DFT results

Al3P2As (space group P3m1), Si substituting for As, 1 in 4 by r2SCAN meta-GGA (remark: doubtful: the moment doesn't fit the electron count, so bands are partly filled on this k-mesh) => net magnetic moment of the simulation cell (spin only) 0.557 μ_B, highest spin moment of any atom 0.098 μ_B
ScAlGe (space group Cmcm), (010) surface, 9.8 Å film by HSE06 hybrid DFT => near-Fermi-level density of states (DOS, window half-width ≈ 0.2 eV) 0.233 states/eV per atom
Rh3CoTe4Br4 (space group R3m, No. 160) by r2SCAN+rVV10 => formation energy -0.6 eV/atom
uranyl metaborate, Be substitutional on B in a sheet, 1 in 6 by r2SCAN meta-GGA (remark: doubtful: the cell isn't fully relaxed) => net magnetic moment of the simulation cell (spin only) 1 μ_B, highest spin moment of any atom 0.322 μ_B